{"compound": "CuBi2S3F", "space_group": "P2_1/m", "system": "-1% uniaxial strain along [010]", "method": "PET-OMat-S+D3(BJ) (machine-learned potential)", "energy relative to the unstrained cell [meV/atom]": 0.303, "uniaxial stress, positive in tension [GPa]": -0.560}
{"compound": "YCuSnS3", "space_group": "P2_1/m", "system": "+3% biaxial strain in the (001) plane, other dimensions held", "method": "r2SCAN meta-GGA", "energy relative to the unstrained cell [meV/atom]": 12.37, "mean in-plane stress, positive in tension [GPa]": 2.794}
{"compound": "orthorhombic indium tungstate", "system": "+3% biaxial strain in the (001) plane, other dimensions held", "method": "PET-OMAD-S (machine-learned potential)", "energy relative to the unstrained cell [meV/atom]": 10.60, "mean in-plane stress, positive in tension [GPa]": 3.187}
{"compound": "LaAu2CdGa2", "space_group": "P-3m1", "system": "-1.5% uniaxial strain along [0001]", "method": "r2SCAN meta-GGA", "remark": "doubtful", "energy relative to the unstrained cell [meV/atom]": 1.121}
{"compound": "MgCd3Zn2S6", "space_group": "P3m1", "system": "-3% biaxial strain in the (11-20) plane", "method": "PET-MAD-S 1.6 (machine-learned potential)", "energy relative to the unstrained cell [meV/atom]": 11.21, "mean in-plane stress, positive in tension [GPa]": -2.522}
{"compound": "Mg2Hg2SSe3", "space_group": "R3m", "system": "+1.5% uniaxial strain along [1-100], other dimensions held", "method": "r2SCAN meta-GGA", "energy relative to the unstrained cell [meV/atom]": 1.403, "uniaxial stress, positive in tension [GPa]": 1.153}
{"compound": "Sc2TaNbO8", "space_group": "Pnc2", "system": "-1.2% biaxial strain in the (001) plane", "method": "DFT (PBEsol)", "energy relative to the unstrained cell [meV/atom]": 3.878, "mean in-plane stress, positive in tension [GPa]": -4.252}
{"compound": "MgMoN2", "space_group": "P6_3/mmc", "system": "-1.5% biaxial strain in the (0001) plane", "method": "CHGNet 0.3.0+D3(BJ) (machine-learned potential)", "energy relative to the unstrained cell [meV/atom]": 5.233, "mean in-plane stress, positive in tension [GPa]": -5.413}
{"compound": "Ca2TeF2", "space_group": "P-3m1", "system": "-1% biaxial strain in the (11-20) plane", "method": "MACE-MPA-0 (machine-learned potential)", "energy relative to the unstrained cell [meV/atom]": 1.219, "mean in-plane stress, positive in tension [GPa]": -0.936}
{"compound": "La4As2SbBi", "space_group": "P2/m", "system": "+2.4% uniaxial strain along [100]", "method": "PET-OMAD-S (machine-learned potential)", "energy relative to the unstrained cell [meV/atom]": 2.391, "uniaxial stress, positive in tension [GPa]": 1.038}
{"compound": "SrTlO6I", "space_group": "P312", "system": "-1% uniaxial strain along [1-100]", "method": "SOGGA11", "energy relative to the unstrained cell [meV/atom]": 0.597, "uniaxial stress, positive in tension [GPa]": -0.957}
{"compound": "SrPbGeSe4", "space_group": "Ama2", "system": "+3.6% shear strain between [100] and [010]", "method": "PET-OMat-S (machine-learned potential)", "energy relative to the unstrained cell [meV/atom]": -0.060, "shear stress [GPa]": 0.172}
{"compound": "Zn3Al2S5Se", "space_group": "R3", "system": "+2% biaxial strain in the (0001) plane", "method": "PET-OMat-S (machine-learned potential)", "energy relative to the unstrained cell [meV/atom]": 5.363, "mean in-plane stress, positive in tension [GPa]": 1.911}
{"compound": "ordered SnS1.5Se0.5", "space_group": "C2/m", "system": "+2% biaxial strain in the (001) plane, other dimensions held", "method": "CHGNet 0.3.0+D3(BJ) (machine-learned potential)", "energy relative to the unstrained cell [meV/atom]": 3.977, "mean in-plane stress, positive in tension [GPa]": 1.295}
{"compound": "Ga4NP2As", "space_group": "Cm", "system": "+3% uniaxial strain along [001], other dimensions held", "method": "DFT (PBEsol)", "energy relative to the unstrained cell [meV/atom]": 8.486, "uniaxial stress, positive in tension [GPa]": 4.912}
{"compound": "Ti4AlN3", "space_group": "P6_3/mmc", "system": "+3% biaxial strain in the (10-10) plane, other dimensions held", "method": "r2SCAN+D3(BJ)", "energy relative to the unstrained cell [meV/atom]": 30.64, "mean in-plane stress, positive in tension [GPa]": 13.73}